Computed values

Compound  Space group  System  Method  Remark  Result
Nb4W3  P1  neutral W vacancy (next to 9 Nb and 5 W), 35-atom cell, W-rich  BEEF-vdW  doubtful: it includes the strain energy of another functional's geometry  formation energy 3.39 eV
LaYPt2  Amm2, No. 38  calcium atom occupying a lanthanum lattice site (Ca_La), 1 in every 6 substituted  GAM  -  density of states N(E) averaged over approximately E_F ± 0.4 eV 0.690 states/eV per atom
CuAl3  R-3m  (11-20) surface, 4.2 Å film  EAM (force field)  -  surface energy σ 1.22 J/m²
InAlGa2P3Sb  Pm  -  r2SCAN meta-GGA  -  bulk modulus B_0 72 GPa
TaMoN2  P2, No. 3  -  DFT (PBEsol)  -  theoretical band gap 0.00 eV
4Hc-tantalum(IV) selenide  -  cadmium atom occupying a tantalum lattice site (Cd_Ta) (site 1 of 2), 1 in every 12 substituted  rVV10  -  substitutional energy 2.70 eV
Ru6Al5P  Immm, No. 71  -  HSE06 hybrid DFT  -  density of states N(E) averaged over approximately E_F ± 0.4 eV 0.429 states/eV per atom
Sn4Cd5PbSe2Te8  Amm2  -  r2SCAN meta-GGA  -  E_form -0.37 eV/atom
Ti2Pt3S5Se5  Cm  -  HSE06+D3(BJ)  -  theoretical minimum direct band gap 0.848 eV
Cr2As  P4/nmm, No. 129  manganese atom occupying a chromium lattice site (Mn_Cr) (9-fold site), 1 in every 16 substituted  DFT (PBEsol)  doubtful  density of states N(E) averaged over approximately E_F ± 0.4 eV 0.940 states/eV per atom; DOS spin polarization near E_F -17.86 %; total magnetic moment per cell 4.863 Bohr magnetons; largest single-site spin moment (m_max) 1.879 Bohr magnetons
InB4P5  Imm2, No. 44  -  OFR2  -  density of states N(E) averaged over approximately E_F ± 0.4 eV 0.062 states/eV per atom
In3P2Sb  Pmm2, No. 25  -  PET-OMat-S (machine-learned potential)  -  E_form -0.15 eV/atom
KV5S8  C2/m  neutral V vacancy (site 3 of 3), 28-atom cell, from the pure elements  DFT (PBEsol)  -  formation energy 2.64 eV
AuCu5Zn2  Pbam, No. 55  nickel atom occupying a gold lattice site (Ni_Au), 1 in every 4 substituted  DFT (PBEsol)  -  density of states N(E) averaged over approximately E_F ± 0.4 eV 0.307 states/eV per atom
inverse trirutile WV2O6  -  indium atom occupying a tungsten lattice site (In_W), 1 in every 4 substituted  HSE06 hybrid DFT  -  density of states N(E) averaged over approximately E_F ± 0.4 eV 0.054 states/eV per atom; DOS spin polarization near E_F 99.99 %; total magnetic moment per cell 13 Bohr magnetons; largest single-site spin moment (m_max) 1.603 Bohr magnetons
ordered Sn0.5Ge0.5TaO3  C2, No. 5  -  r2SCAN meta-GGA  doubtful: the cell and its end members may not have kept one structure  SnTaO3–GeTaO3 mixing energy (C2 endmembers as reference) -6.442 meV/atom
ordered Sn0.5Si1.5GeC  P3m1, No. 156  aluminum atom occupying a silicon lattice site (Al_Si) (next to 3 C and 1 Ge), 1 in every 12 substituted  r2SCAN meta-GGA  -  substitutional energy -1.60 eV
SrSn2Te3  C2/m, No. 12  -  r2SCAN-L  -  theoretical max. energy gap near E_F 0.970 eV; theoretical occupied-unoccupied gap 0.970 eV
(11-20)-oriented Ge3SeTe2 surface  P3m1, No. 156  4.1-Å-thick slab  r2SCAN meta-GGA  -  theoretical band gap 1.02 eV
Si6Ge5C  P31m, No. 157  -  r2SCAN meta-GGA  -  ρ 3.968 g/cm^3; mean nearest-neighbour (NN) spacing 2.187 Å; cell parameter a 6.506 Å; lattice parameter c 6.206 Å; average distance from C to its 4 nearest neighbors 1.952 Å; average distance from Ge to its 4 nearest neighbors 2.395 Å
HfWTi2O8  P-4m2, No. 115  -  r2SCAN meta-GGA  -  density of states N(E) averaged over approximately E_F ± 0.4 eV 0.238 states/eV per atom
CaSc2Pd2  P4/mbm  (100) surface, 3.9 Å film  DFT (PBEsol)  -  density of states N(E) averaged over approximately E_F ± 0.2 eV 1.120 states/eV per atom
TiSnPtS6  Cm  -  r2SCAN+rVV10  doubtful  electron effective mass m* 0.74 m_e
VMoIr6  P-6m2  neutral Ir vacancy (site 1 of 2), 24-atom cell, from the pure elements  HSE06 hybrid DFT  doubtful: it includes the strain energy of another functional's geometry  formation energy 3.15 eV